Simulation summary

1. Sc2Zr2Tl4C3 [P-3m1]: DFT (r2SCAN) decomposition energy ΔE_d (compound minus competing phases) 24 meV/atom, Fermi-level density of states 0.35 per eV per atom
2. Sc2AlSbS6 [R-3]: r2SCAN+rVV10 decomposition energy ΔE_d (compound minus competing phases) 93 meV/atom